Compound  Space group  System  Functional  Result
Rh₅InAs₂  Pbam  -  r²SCAN+rVV10  mean atomic volume 15.5 Å^3/atom
Hf₂MnIr(110) surface  Fm3̄m  no spin  r2SCAN  E_vac − E_F 4.43 eV
KBaHgSeSF  Pmmn  -  r²SCAN+rVV10  formation energy -1.89 eV atom⁻¹
KLu₂CuSe₄  Cmcm  -  r²SCAN+rVV10  hydrogenic donor ionization energy E_D 77.0 meV; effective Bohr radius of a hydrogenic donor 6.4 angstrom; static permittivity ε_s in the screened Coulomb potential of a point charge 14.7
ZnSiAs2  P-42c  -  an optimally tuned hybrid (PBE-based, with a spin-orbit correction)  computed optimally tuned hybrid-functional separation between the lowest direct gap and the fundamental gap 0.37 eV
BiVO₄  Pbcn  -  HSE06  computed direct band gap 3.73 eV
GaSiTe  R3̄m  start: r²SCAN  G0W0 from r²SCAN  smallest vertical quasi-particle gap at the G₀W₀ level with an r²SCAN reference 1.91 eV; lowest direct bandgap relative to the fundamental bandgap (one-shot GW from r2SCAN) 0.44 eV
MgSi₂O₅(112) surface  Pbcn  -  r2SCAN  E_surf 1.18 J/m2
Th₂Ir₂O₇  Fd3̄m  -  r2SCAN  net magnetic moment μ 0.00 μB/atom
Mo3Ge2Si4  Fmmm  interstitial H  r2SCAN  binding energy (BE) of one additional H atom -1.24 eV; effective volume of one added hydrogen atom 3.6 Å³; change in total magnetic moment of the cell on adding one H atom 0.00 μB
LiMnFeO₄  P4₁22  -  r²SCAN+U  maximum local magnetic moment 3.98 μB; J_s 0.33 T; energy of the lowest non-ferromagnetic order relative to the ferromagnetic state -30 meV per magnetic atom
AgInSnSe₂S₂(001) surface  Imma  -  r²SCAN+rVV10  E_surf 0.47 J/m2